Calculated properties

Formula; Space group; System; Method; Remark; Surface energy γ [J/m^2]
NbRhPtCu; I-4m2; (100) surface, 5.9 Å film; DFT-PBEsol; -; 2.81
(010) Ta5Mo3 surface; C2/m, monoclinic; 8.0 Å thick film; DFT-PBEsol; -; 3.39
(010) Y2Ni3B6 surface; Cmmm, orthorhombic; 4.3 Å thick film; DFT (r2SCAN); -; 2.89
Pb7Se6Te; C2/m; (001) surface, 9.6 Å film; r2SCAN+SOC; doubtful: it includes the strain energy of another functional's geometry; 0.27
(101) Ta4FeZn surface; P4/mcc, tetragonal; 7.8 Å thick film; HSE12; doubtful: it includes the strain energy of another functional's geometry; 2.73
(001) Ta2Pt4Ni3 surface; C2/m, monoclinic; 7.5 Å thick film; DFT-PBEsol; -; 2.69
CuIn2AsSe2; I-4m2; (100) surface, 8.4 Å film; DFT (LDA); doubtful: it includes the strain energy of another functional's geometry; 0.56
rhombohedral BaCeO3; R-3c; (11-20) surface, 12.5 Å film; DFT-PBEsol; -; 0.81
CrPd4Au4; I4/mmm; (100) surface, 8.4 Å film; DFT-PBEsol; not the ground state; 1.76
(101) Nb5Cr4Fe surface; P4/mmm, tetragonal; 6.0 Å thick film; optB88-vdW; doubtful: it includes the strain energy of another functional's geometry; 3.01
(010) RuRh2Co2Al5 surface; Cm, monoclinic; 4.1 Å thick film; DFT-PBEsol; -; 2.46
(100) CdTe surface; P4_2/mnm, tetragonal; 11.9 Å thick film; DFT (r2SCAN); -; 0.17
(110) MgAgBi surface; F-43m, cubic; 7.0 Å thick film; PET-OMat-S (machine-learned potential); -; 0.45
(110) ThNiPb surface; F-43m, cubic; 9.3 Å thick film; r2SCAN+rVV10; -; 1.56
(100) CaRhCoP2 surface; I-4m2, tetragonal; 5.8 Å thick film; optPBE-vdW; doubtful: it includes the strain energy of another functional's geometry; 1.28
(100) NpPd2Ge2 surface; I4/mmm, tetragonal; 8.2 Å thick film; HISS; doubtful: it includes the strain energy of another functional's geometry; 1.29